First-principles data

## (001)-oriented LiBeN surface [P2_1/c, no. 14], d_slab = 11.8 Å
N12 results
ionization potential: 4.8 eV

## BiTeCl (bismuth tellurochloride) [P6_3mc, no. 186], 2D sheet, 1L
DFT-LDA results
remark: doubtful
ionization potential: 6.2 eV

## (110)-oriented Ra2TlTaO6 surface [Fm-3m, no. 225], d_slab = 9.0 Å
HSE06 hybrid DFT results
ionization potential: 6.3 eV

## (11-20)-oriented Ge6SiC surface [R3m, no. 160], d_slab = 3.8 Å
HSE06 hybrid DFT results
ionization potential: 5.2 eV

## (11-20)-oriented ordered Mg0.4Zn0.6Se0.4Te0.6 surface [R3m, no. 160], d_slab = 4.3 Å
r2SCAN meta-GGA results
ionization potential: 5.7 eV

## BaZn2Sb2 [Pnma], (010) surface, 9.0 Å film
DFT (PBEsol) results
ionization potential: 3.8 eV

## NiSiO3 [C2/c], (001) surface, 7.3 Å film
r²SCAN+rVV10 results
remark: doubtful: the cells may differ in a second way, such as a distortion that only some of them made, so their differences needn't come from the stated change
ionization potential: 6.3 eV

## ordered PtS0.5Se1.5, 2D sheet
WC results
remark: doubtful
ionization potential: 6.1 eV

## Ag2S (silver sulfide) [P2_12_12_1, no. 19], (001) slab, d_slab = 10.6 Å
PBEsol+D3 results
ionization potential: 5.4 eV

## (11-20)-oriented ordered In0.75Al0.25As0.5Sb0.5 surface [P3m1, no. 156], d_slab = 8.8 Å
r2SCAN meta-GGA results
ionization potential: 5.1 eV

## RhAsTe [Pca21], (010) surface, 12.3 Å film
DFT (PBEsol) results
ionization potential: 4.9 eV

## DyVO4 (dysprosium vanadate) [I4_1/amd, no. 141], (110) slab, d_slab = 5.0 Å
r2SCAN meta-GGA results
ionization potential: 6.8 eV

## FrLuSe2, (11-20) surface slab, ~8 Å thick, indexed on the ordered crystal's axes
DFT (PBEsol) results
ionization potential: 4.2 eV

## LaBrI2 [Cmcm], sheet, 2 layers
rMS-RPBEl results
ionization potential: 6.2 eV

## PtSe2 (platinum diselenide) [R-3m, no. 166], 2D sheet, 1L
vdW-DF results
ionization potential: 5.9 eV

## (001)-oriented BaAg2GeS4 surface [I222, no. 23], d_slab = 11.9 Å
r2SCAN meta-GGA results
ionization potential: 5.1 eV

## ordered W0.8Mo0.2S1.4Se0.6 [Cm, no. 8], 2D sheet, 2-layer stack
HSE06+D3(BJ) results
remark: doubtful
ionization potential: 5.8 eV

## (100)-oriented HgTlCl surface [P4/nmm, no. 129], d_slab = 4.4 Å
TASK results
ionization potential: 6.1 eV

## RhPCl2 [P3m1, no. 156], 2D sheet, 2-layer stack
r²SCAN+D3(BJ) results
remark: doubtful
ionization potential: 7.4 eV

## Ta2WMoO11 [R3m, no. 160], 2D sheet, 1L
HSE06 hybrid DFT results
remark: doubtful
ionization potential: 10.0 eV

## (010)-oriented HgZn2SSe2 surface [Imm2, no. 44], d_slab = 4.0 Å
HSE06 hybrid DFT results
ionization potential: 5.9 eV

## LiSnBr3 [R3c], (11-20) surface, 10.8 Å film
r2SCAN meta-GGA results
ionization potential: 6.5 eV

## Y2GeCl2 [R-3m], sheet, 1 layer
rVV10 results
ionization potential: 4.4 eV

## Mg4CuO5 [I4/mmm], (110) surface, 6.3 Å film
HSE06 hybrid DFT results
ionization potential: 4.2 eV

## InGa2PSb2 [Cm], (010) surface, 8.5 Å film
DFT-LDA results
ionization potential: 4.8 eV

## (100)-oriented ordered Mg0.2Hg0.8Se0.2Te0.8 surface [Imm2, no. 44], d_slab = 9.1 Å
DFT-LDA results
ionization potential: 5.2 eV

## Bi2O2S (bismuth oxysulfide) [Pnnm, no. 58], (001) slab, d_slab = 7.6 Å
DFT (PBEsol) results
ionization potential: 5.0 eV

## (010)-oriented NaAgF2 surface [R-3m, no. 166], d_slab = 9.8 Å
DFT (PBEsol) results
ionization potential: 5.5 eV

## (100)-oriented Cd4FeOSe4 surface [I-4, no. 82], d_slab = 13.6 Å
HSE06 hybrid DFT results
ionization potential: 6.1 eV

## AuTlS2 [P4/mbm], (100) surface, 14.8 Å film
vdW-DF-cx results
ionization potential: 5.2 eV

## GeAsSe [C2/m, no. 12], 2D sheet, 1L
r²SCAN+D3(BJ)-ATM results
ionization potential: 4.9 eV

## Cs2GeBr6 [Fm-3m], (111) surface, 12.3 Å film
DFT (PBEsol) results
ionization potential: 6.0 eV